{"formula": "Fe3Se", "sg": "Cmcm", "xc": "PBEsol+SOC", "density of states within about 0.2 eV of the Fermi energy [states/eV per atom]": 0.847, "highest spin magnetic moment among all atomic sites [μB]": 2.790, "maximum absolute local orbital moment [μB]": 0.076}
{"formula": "tetragonal Cu2SrO2", "sg": "I41/amd", "case": "+2% uniaxial deformation along [001]", "xc": "GGA-PBEsol", "volume [Å3/atom]": 14.3}
{"formula": "hexagonal ZrO", "sg": "P-62m", "xc": "GGA-PBEsol", "density of states within about 0.2 eV of the Fermi energy [states/eV per atom]": 0.052}
{"formula": "CsK2Au3Bi2", "sg": "R-3m", "xc": "GGA-PBEsol", "hole conductivity effective mass (directional harmonic mean) [m_e]": 0.276, "shear modulus (VRH average) [GPa]": 11.03, "E_Hill [GPa]": 28.10, "elastic constant C11 [GPa]": 32.59, "elastic constant C12 [GPa]": 13.87}
{"formula": "CdZn3S2Se2", "sg": "Amm2", "xc": "GGA-PBEsol", "minimum optical phonon frequency ω_min at the Γ point (imaginary modes negative) [cm⁻¹]": 40.64}
{"formula": "rhombohedral ordered Ga0.2Al0.8P0.2Sb0.8", "sg": "R3m", "case": "+3% (0001) biaxial strain", "xc": "GGA-PBEsol", "minimum optical phonon frequency ω_min at the Γ point (imaginary modes negative) [cm⁻¹]": 36.53}
{"formula": "rhombohedral Lu6TeS12", "sg": "R-3", "xc": "GGA-PBEsol", "ρ_calc [g/cm³]": 6.202, "average nearest-neighbor distance [Å]": 2.598, "lattice constant a [Å]": 11.49, "lattice constant c [Å]": 10.97, "Lu-site bond length averaged over the 7 nearest neighbours [Å]": 2.728}
{"formula": "rhombohedral KAgH2", "sg": "R3m", "xc": "GGA-PBEsol", "formation energy [eV atom⁻¹]": 0.27}
{"formula": "BaPbWO6", "sg": "P312", "xc": "HLE17", "average electron effective mass [m_e]": 0.61}
{"formula": "tetragonal ZnSrCaN2", "sg": "I4mm", "xc": "GGA-PBEsol", "volume [Å3/atom]": 17.3}
{"formula": "trigonal Al2In4N5As", "sg": "P3m1", "xc": "PET-MAD-S 1.6 (machine-learned potential)", "volume [Å3/atom]": 15.6}
{"formula": "trigonal VNb4TaC3", "sg": "P3m1", "xc": "PET-OMat-S (machine-learned potential)", "remark": "without LO-TO splitting", "ω_max(Γ) [cm⁻¹]": 631}
{"formula": "In2Hf2O7", "sg": "C2/m", "xc": "HSE06", "volume [Å3/atom]": 15.1}
{"formula": "CsPN2", "sg": "Fd-3m", "xc": "r²SCAN", "remark": "without LO-TO splitting", "ω_max(Γ) [cm⁻¹]": 1169}
{"formula": "trigonal PtMoHfS6", "sg": "P3m1", "xc": "LDA", "volume [Å3/atom]": 18.2}
{"formula": "orthorhombic Fr2SeS2", "sg": "Cmc21", "xc": "GGA-PBEsol", "volume [Å3/atom]": 35.0}
{"formula": "rhombohedral HfSe2", "sg": "R-3m", "measured": "HfSe2 (phase not stated): band gap = 1.13 eV (single crystal, 298 K, indirect, E perpendicular to c, optical transmission)", "xc": "HSE06+D3", "remark": "doubtful: two programs disagree under rev-vdW-DF2", "calculated energy gap [eV]": 1.06}
{"formula": "trigonal Al2Mg2S3Te2", "sg": "P-3m1", "case": "at 4.5 GPa", "xc": "r2SCAN+D3(BJ)", "remark": "without LO-TO splitting", "ω_max(Γ) [cm⁻¹]": 605}
{"formula": "tetragonal Ca2SrBaAs2O", "sg": "I4mm", "case": "constrained to the BaSrCa2Sb2O lattice", "xc": "MACE-MPA-0 (machine-learned potential)", "remark": "without LO-TO splitting", "ω_max(Γ) [cm⁻¹]": 285}
{"formula": "HfPdSi", "sg": "Pnma", "xc": "PET-OMAD-S (machine-learned potential)", "shear modulus (VRH average) [GPa]": 90.02, "E_Hill [GPa]": 228.6, "Poisson's ratio from the Hill-averaged bulk and shear moduli": 0.269, "longitudinal wave velocity of the polycrystalline aggregate [km/s]": 5.096, "polycrystalline shear wave velocity [km/s]": 2.863, "elastic Debye temperature θ_D [K]": 378.2}
{"formula": "Sn2PtSSe5", "sg": "P3m1", "case": "at 4 GPa", "xc": "HSE06", "calculated lowest direct bandgap [eV]": 1.565}
{"formula": "GaSb", "sg": "Fm-3m", "xc": "r²SCAN", "density of states within about 0.2 eV of the Fermi energy [states/eV per atom]": 0.548, "average electron speed at the Fermi level [10⁵ m/s]": 11.62, "energy difference ΔE with respect to the zincblende phase [meV per atom]": 294.4}
{"formula": "tetragonal AuAgIr2Y4C2", "sg": "I4/mmm", "xc": "HSE06", "calculated energy gap [eV]": 0.00}
{"formula": "defect chalcopyrite Ga2MnSe4", "case": "-2.4% (001) biaxial strain", "xc": "HSE06", "out-of-plane strain ε_⊥ for the (001) orientation [%]": 2.519}
{"formula": "rhombohedral AuYS2", "sg": "R-3m", "xc": "LAK", "formation energy [eV atom⁻¹]": -1.64}
{"formula": "tetragonal PdIrHf2", "sg": "I4/mmm", "xc": "GGA-PBEsol", "formation energy [eV atom⁻¹]": -0.78}
{"formula": "tetragonal Cd2SiTe4", "sg": "I-42m", "xc": "DD-r2SCANH", "calculated energy gap [eV]": 2.57}
{"formula": "monoclinic ordered HfSi0.25Ge0.75", "sg": "Pm", "xc": "WC", "remark": "doubtful: it includes the strain energy of another functional's geometry", "ΔE_mix vs. Pnma HfSi and Pnma HfGe [meV per atom]": 7.741}
{"formula": "tetragonal ordered In0.5Ga0.5As", "sg": "I-42d", "xc": "HSE06", "volume [Å3/atom]": 25.6}
{"formula": "RuAl2", "sg": "I4/mmm", "case": "-1.5% uniaxial strain along [110]", "xc": "GGA-PBEsol", "minimum optical phonon frequency ω_min at the Γ point (imaginary modes negative) [cm⁻¹]": 253.8}
{"formula": "GdCu4In", "sg": "F-43m", "xc": "WC", "calculated energy gap [eV]": 0.00}
{"formula": "hexagonal AlCu2Mo", "sg": "P63/mmc", "xc": "r²SCAN", "density of states within about 0.2 eV of the Fermi energy [states/eV per atom]": 0.552, "electron spin polarization in an energy window around E_F [%]": 48.73, "highest spin magnetic moment among all atomic sites [μB]": 1.120}